DFT results

At the LAK on r2SCAN geometries level, an O atom (bonded to 1 Ga and 2 Zn; 3.56 Å from the defect) at interstitial H (charge -1; as a hydroxyl; nearest metals Ga at 2.4 Å, Zn at 2.5 Å, Zn at 2.6 Å, Zn at 2.7 Å and Ga at 2.9 Å) in amorphous 1:3:6 indium-gallium-zinc oxide (remark: such values missed their lab check; a learned potential made the glass; metals trap two of the electrons, and in HSE06 such forms are almost never as stable as charge +1; includes a lasting rearrangement of the glass; the sign means little, as η is near 1) shows a C_Q(¹⁷O) of -4.51 MHz.
At the GGA-PBEsol level, O substituting for Si in an off-center position in orthorhombic LuSi (Cmcm) (remark: not checked against measurements) shows a formation energy relative to the most stable O site in the extreme Lu-rich limit, where a native defect has zero formation energy of 0.00 eV, a formation energy relative to the most stable O site in the extreme Si-rich limit, where a native defect has zero formation energy of 2.60 eV and a ΔE_f relative to the most stable O site (midpoint chemical potentials) of 0.83 eV.
According to r2SCAN+rVV10, Hf-for-Al substitution at the (213̄0) 180° domain wall of wurtzite-structure AlN (charge state +1, one defect per 81 Å² of an IDB* kinked every 2½ cells, wall step displacing the kinks, -2% biaxial strain perpendicular to the polarization) (remark: not checked against measurements; uncorrected for its images' field, which can attract the wall) has a binding energy of the defect to the domain wall, positive for attraction of 0.014 eV and an abs(E_domain 1 − E_domain 2) of the defect of 0.000 eV.
According to LAK on r2SCAN geometries, a Ga atom (with a share of the trapped electrons; neighbours O at 1.84, 1.90 and 1.99 Å; nearest metal In at 2.53 Å; 2.38 Å from the defect) at interstitial H (charge -1; as a hydroxyl; nearest metals Ga at 2.4 Å, Ga at 2.4 Å, Zn at 2.5 Å, In at 3.1 Å and In at 3.2 Å) in amorphous InGaZnO4 (cooled at 3 K/ps) (remark: such values missed their lab check; a learned potential made the glass; metals trap two of the electrons, and in HSE06 such forms are almost never as stable as charge +1; includes a lasting rearrangement of the glass) has a ⁷¹Ga quadrupole coupling C_Q (eQV_zz/h) of -29.9 MHz and an EFG asymmetry parameter η of 0.65.
According to a collision-limit estimate on ωB97M-V//PBE0-D3(BJ), the gas-phase reaction Nb(NtBu)(NEt2)3 → Nb(NtBu)(NEt2)2 + NEt2 (remark: not checked against measurements) has a maximum possible log10 k∞ at 200 °C, k∞ in s⁻¹ of -17.1, a maximum possible log10 k∞ at 300 °C, k∞ in s⁻¹ of -10.4 and a maximum possible log10 k∞ at 400 °C, k∞ in s⁻¹ of -5.8.
At the r2SCAN + Kubo-Greenwood on PBEsol geometries level, a random distribution of aluminum vacancies in cubic Al₃Sc (Pm3̄m) (Al-site fraction 4%, overall site fraction 2.9/100, no phonons, direction-averaged) (remark: not checked against measurements) shows a ρ_0 of 29.7 μΩ cm and a ρ_res/c (c = defect concentration) of 10 μΩ cm per % of sites.
According to r2SCAN+rVV10, H2 adsorbed on methyl-modified amorphous SiO₂ (SiOCH surrogate, 2.8 Si-CH₃ and 1.4 OH groups/nm²) with O-H* converted to O-MoOCl₃* by MoOCl₄ through HCl elimination (A = 1.45 nm² per cell) (remark: one patch of a glass that a learned potential made; the reference surface relaxed to a lower form; the slab may have a lower form) has a d_min(H_molecule–O_surface) of 2.84 Å and an adsorbate net charge from Bader analysis of 0.00 e.
According to GGA-PBEsol, charge-compensated wurtzite Al₀.₇₅Sc₀.₂₅N with 2.08% of the cation sites and 2.08% of the N sites vacant (zero stress, one Al₃₅Sc₁₂N₄₇ special quasirandom structure (SQS)) has a unit-cell parameter a of 3.240 Å and a lattice parameter c of 4.954 Å.
According to r2SCAN on HSE06 geometries, a hafnium vacancy defect in hafnon (HfSiO₄) (charge +1, spin 1/2, about C1 symmetry, nucleus: O with 1 Si at 1.63 Å and 2 Hf at 2.12 to 2.33 Å, 2.68 Å from the atom with the most spin) (remark: the state is in doubt; in a test radical the isotropic part was over 25% off the all-electron value) has an isotropic hyperfine interaction with the oxygen-17 nucleus of -11.3 MHz and a ¹⁷O dipolar hyperfine coupling T (A∥ = a_iso + 2T) of -9.38 MHz.
At the r2SCAN+rVV10//rev-vdW-DF2 level, SiH on Ru(0001) (in-plane cell area 1.02 nm²) (remark: lies above a mixture of thinner and denser layers in rev-vdW-DF2) shows an E_form per adsorbate (mean, 3.9 nm⁻², reference states SiH₄(g), H₂(g)) of -1.92 eV.
According to HSE06-D3(BJ)//r2SCAN+rVV10, the etch step *NH + HF(g) → F (on 1 H) + *NH-H (HF splitting its H-F bond) on GaN(101̄0) with coadsorbed OH (one on each surface Ga) and H (one on each surface N) (simulation cell of 0.99 nm²) has a theoretical energy gap E_g of the thin slab with its surface states prior to the reaction of 3.84 eV, a HOMO level of the slab before the etch step (E_vac = 0) of -7.14 eV and a LUMO level of the slab before the etch step (E_vac = 0) of -3.30 eV.
At the BEEF-vdW on rev-vdW-DF2 geometries level, an ordered monolayer of the phosphonic acid C10H6F17O3P (R-PO(OH)2 → RPO3H* + ½ H2, R = 1H,1H,2H,2H-perfluorodecyl) on (100) face of bare copper (molecular coverage 2.63 nm⁻², 1 per periodic cell) (remark: not checked against measurements) shows a reaction energy per molecule relative to the uncoated surface and gas-phase molecules (negative = favorable) of -2.05 eV and a bare-surface work function Φ_0 of 4.73 eV.
According to scalar-relativistic Hartree-Fock, an isolated pair of neutral K and In atoms (lowest electronic state found, relative to the separate atoms) (remark: not checked against measurements) has an interatomic potential energy U(r) at r = 1.2 Å of 72.85 eV, an interatomic potential energy U(r) at r = 1.3 Å of 51.37 eV, an interatomic potential energy U(r) at r = 1.4 Å of 36.40 eV, an interatomic potential energy U(r) at r = 1.5 Å of 25.96 eV, an interatomic potential energy U(r) at r = 1.6 Å of 18.67 eV and an interatomic potential energy U(r) at r = 1.8 Å of 9.975 eV.
At the r2SCAN+rVV10 level, the reaction Si-F + HCl → Si-Cl + HF of one molecule with one Si-F bond in FSG (SiOF) with 7 at.% F (modeled as Si₃₆F₈O₆₈) (at one 1.58 Å bond picked as typical, with the attacked Si bonded to F at 1.58, O at 1.60, O at 1.60 and O at 1.62 Å, and the leaving F to 1 Si, before the molecule comes) (remark: the glass is a bond-switching model) shows a Bader atomic charge Q of the attacked silicon centre of 3.28 e and an AIM charge on the departing fluorine atom of -0.84 e.
At the LC-ωPBE-D3(BJ)/SMD//B3LYP-D4 level, HO₂⁻-mediated Ge–Ge bond oxidation of the Ge model cluster GeH(GeH₃)(OH)–GeH₃ in water (one-step oxidation, [etchant] = 1 M, 3 extra explicit H2O) (remark: this method missed its lab check; ωB97M-V's barriers for Ge and SiGe are far above those from measured etch rates) shows an activation free energy at 25 °C (largest rise from the reactants or any earlier minimum) of 110.1 kJ/mol and a log10 of the reaction rate per bond in 1/s from the Eyring equation at 25 °C with 1 M etchant of -6.5.
According to r²SCAN, a beryllium substitutional on aluminum in alpha-Al₂O₃ (minimum-energy configuration at every charge state) (remark: the supercell may bias an open shell's anisotropy; not checked against measurements) has a minimum principal component of the elastic dipole tensor for q = 0 (positive = expansive) of -3.5 eV, a second-largest principal component of the elastic dipole tensor for charge state 0 (positive if the defect expands the lattice) of -1.3 eV and a highest principal component of the elastic dipole tensor, P_max (charge state 0, positive for expansion of the host) of 4.9 eV.
At the rev-vdW-DF2 level, the reaction (Cp)* → CHCHCHCHCH* on Ni/Si-terminated NiSi(010) (axes b < a < c) (remark: this method missed its lab check; the barrier may be too low, as DFT didn't follow the whole path) shows an activation barrier relative to the adsorbed reactant of 1.22 eV.
According to rev-vdW-DF2, the surface reaction HCl_ad → Cl_ad + H_ad on Rh(111) in the presence of 6.0 preadsorbed N per nm² (in-plane cell area 1.01 nm²) (remark: the layer has a lower arrangement that the search missed; the layer rearranges into a lower form than its reference) has a chlorine-hydrogen distance in the activated complex (bond being broken) of 1.59 Å, an abs(ν_imag) at the TS, rigid slab of 397 cm⁻¹, a Bader charge on the adsorbate in the transition state (net) of -0.11 e and a ZPE(TS) − ZPE(reactant state) of -0.12 eV.
According to r2SCAN ΔSCF, a Ga atom (with a share of the trapped electrons; neighbours O at 1.88, 1.92 and 2.00 Å; nearest metal Ga at 2.41 Å; 2.68 Å from the defect) at interstitial H (charge -1; as a hydroxyl; nearest metals Ga at 2.4 Å, Ga at 2.5 Å, Zn at 2.5 Å, Ga at 2.7 Å and Ga at 2.9 Å) in non-crystalline Ga-Zn oxide of metal composition Ga:Zn = 1:1 (remark: not checked against measurements; a learned potential made the glass; metals trap two of the electrons, and in HSE06 such forms are almost never as stable as charge +1; includes a lasting rearrangement of the glass; without the cell's charged background, about 0.2 eV higher per unit of positive charge) has a Ga 2p XPS binding energy shift vs. the mean over Ga atoms in the defect-free film of -0.28 eV.
According to scalar-relativistic r2SCAN, a neutral Y atom interacting with a neutral Bi atom in vacuum (unrestricted formalism, lowest electronic state obtained) (remark: spin-contaminated, so the true ground state's may differ) has an excess of α over β electrons at an interatomic distance of 1.8 Å of 0.00 and an excess of α over β electrons at an interatomic distance of 2 Å of 0.00.
According to LAK on r2SCAN geometries, an O atom (bonded to 3 In; 3.40 Å from the defect) at an O vacancy holding one H (charge +1; as H on metal; the missing O was bonded to 3 In and 1 Zn; nearest metals In at 2.0 Å, Zn at 2.5 Å, In at 2.6 Å, In at 2.8 Å and In at 3.0 Å) in amorphous In-Zn oxide (In:Zn = 5:1) (remark: such values missed their lab check; a learned potential made the glass) has a C_Q(¹⁷O) of 5.60 MHz.
At the r2SCAN+rVV10//rev-vdW-DF2 level, the reaction Mo((CH3)3CN)2Cl2* + O* → Mo(CH3C(CH2)(CH3)N)((CH3)3CN)Cl2* + OH* on Mo(110) (remark: this method puts whole depositions too far uphill) shows a reaction energy for separately adsorbed reactants and products of 0.27 eV.
According to B3LYP-D4/C-PCM, the first intermediate in the aqueous cleavage of the Si-O bond of Si(OH)3-OSiH3 (a cluster model of SiO2) by water (4 further explicit waters, in pure water, associative path; at this point: adduct) has a Si–O_LG distance (LG: leaving group) of 1.765 Å.
At the r2SCAN-D4//ωB97X-D3(BJ) level, gaseous SiMe2I2 (name: diiododimethylsilane) (remark: not checked against measurements) shows an IE_v of 8.83 eV, an adiabatic ionization energy (rearranged cation) of 8.64 eV, an adiabatic electron affinity (AEA) of 0.93 eV and a vertical detachment energy (VDE) of the anion of 2.23 eV.
At the HSE06 on r2SCAN geometries level, an O atom (bonded to 3 In and 1 Zn; 3.82 Å from the defect) at interstitial H (charge +1; as a hydroxyl; nearest metals Zn at 2.5 Å, Zn at 2.5 Å, In at 2.6 Å, Zn at 2.7 Å and In at 2.7 Å) in amorphous 1:1:4 indium-gallium-zinc oxide (remark: such values missed their lab check; a learned potential made the glass; includes a lasting rearrangement of the glass) shows a C_Q(¹⁷O) of 2.69 MHz.
According to CCSD(T)//ωB97X-D3(BJ), the gas-phase dissociative ionization e⁻ + La(SH)2 → La(SH) + SH⁺ + 2 e⁻ (remark: not checked against measurements) has a thermodynamic energy threshold E_thr at 0 K of 14.03 eV.
According to ωB97X-D3(BJ), gaseous In(OMe)3⁻ (doublet, anion of: trimethoxoindium) has a net Hirshfeld charge on the In atom of 0.38 e, a partial charge on each coordinated methoxy group in the Hirshfeld scheme of -0.46 e, a Hirshfeld spin population ρ_spin(In) of 0.73 and a spin population per OMe ligand (Hirshfeld) of 0.1.
At the transition-state theory on r2SCAN+rVV10 level, the reaction Cl* + BuSH → SBu* + HCl (BuSH = butanethiol) on m-HfO₂(1̄11) with surface chlorine in both bridging (6.9 nm⁻²) and terminal (2.3 nm⁻²) positions (at a gas pressure of 10 Pa, in a 1.31 nm² simulation cell) (remark: this method missed its lab check on sticking probabilities; includes the strain of a crowded layer) shows an Arrhenius activation energy of the reaction from the adsorbed state at 250 °C of 1.67 eV, a base-10 logarithm of the Arrhenius A factor for reaction from the adsorbed precursor state in s⁻¹ at 250 °C of 11.1, a log10 k_fwd (k_fwd in s⁻¹, adsorbed reactant) at 250 °C of -5.0, a log10 k_r (reverse reaction, k_r in s⁻¹) at 250 °C of 1.2 and a log10 of the reactive sticking coefficient at 250 °C of -17.9.
According to HSE06 + Boltzmann transport with a constant mean free path, tetragonal Ti₂Ni₂In (P4₂/mnm) (r2SCAN lattice parameters and atomic positions) (remark: not checked against measurements) has a transverse orbital magnetoresistance Δρ/ρ at Bλ = 100 T nm (averaged over three axes) of 1.8 %, a transverse orbital magnetoresistance Δρ/ρ at Bλ = 1000 T nm (averaged over three axes) of 28 %, an orbital LMR at B × MFP = 100 T nm (mean of three axes) of 1.2 % and an orbital LMR at B × MFP = 1000 T nm (mean of three axes) of 16 %.
At the r²SCAN level, an O atom (bonded to 1 In, 1 Ga and 1 Zn at 1.84 to 2.11 Å) in amorphous 2:2:1 indium-gallium-zinc oxide (defect-free quenched configuration #8) (remark: such values missed their lab check; a learned potential made the glass) shows a C_Q(¹⁷O) of 4.71 MHz and an EFG asymmetry parameter η of 0.38.
According to rev-vdW-DF2, the band of the bend of AsH bonded to three Al (the lower in wavenumber of 2 such; one mode per cell) at the reacting site after the step AsH2C(CH3)3(g) → AsHC(CH3)3* + H* (at two bonded surface atoms (bare Al and bare As)) on clean AlAs(110) (in-plane cell area of 1.4 nm²) (remark: not checked against measurements; the product may have lower forms) has a surface-normal component of the infrared intensity per cell of 0.0 km/mol.
At the r2SCAN-D4//ωB97X-D3(BJ) level, the gas-phase dissociative ionization e⁻ + Hdmamp → CH3C(CH2)(CH3)OH⁺ (rearranged) + NMe2 + 2 e⁻ (parent molecule: 1-dimethylamino-2-methyl-2-propanol) shows a thermodynamic energy threshold E_thr at 0 K of 8.84 eV.